amorphous InGaZnO4 (cooled at 270 K/ps), O atom (bonded to 1 In, 1 Ga and 1 Zn; 2.79 Å from the defect) at interstitial H (charge -1; as H on metal; nearest metals Zn at 1.6 Å, In at 2.1 Å, Ga at 2.3 Å, Ga at 2.9 Å and Ga at 3.0 Å); LAK on r2SCAN geometries (remark: such values missed their lab check; a learned potential made the glass; usually not the lowest form at this charge); oxygen-17 quadrupolar coupling C_Q: 3.58 MHz